Computed values

HSE06 gives orthorhombic HgSeTeZn in Pmn21 a calculated min. direct gap of 0.556 eV.